First-principles data

With rev-vdW-DF2, we obtain for an ordered monolayer of the phosphonic acid C4H11O3P (R-PO(OH)2 → RPO3* + H2, R = butyl) on pristine Ta(110) (remark: this kind of calculation missed its lab check) a packing density with the lowest energy per molecule (out of 3.72, 4.35 and 5.21) of 3.72 molecules/nm².